compound & case & functional & remark & result \\
\hline
amorphous In-Zn-O with In:Zn = 2:1 & In atom (bonded to 6 O; 3.91 Å from the defect) at two interstitial H from a split H2 (charge 0; as one H on metal and a hydroxyl; the metals nearest to either H are Zn at 1.8 Å, In at 2.0 Å, Zn at 2.5 Å, In at 2.6 Å and In at 2.6 Å) & LAK on r²SCAN geometries & such values missed their lab check, which had only other elements; a learned potential made the glass & nuclear quadrupole interaction constant C_Q(¹¹⁵In) 214 MHz \\
amorphous InGaZnO4 & In atom (bonded to 5 O; 2.68 Å from the defect) at an O vacancy holding two H (charge 0; as one H on metal and a hydroxyl; the missing O was bonded to 3 In; nearest metals In at 2.0 Å, In at 2.2 Å, In at 2.3 Å, Zn at 3.0 Å and In at 3.2 Å) & r²SCAN & such values missed their lab check, which had only other elements; a learned potential made the glass; includes a lasting rearrangement of the glass & nuclear quadrupole interaction constant C_Q(¹¹⁵In) 411 MHz; asymmetry η$_Q$ of the quadrupole coupling tensor 0.24 \\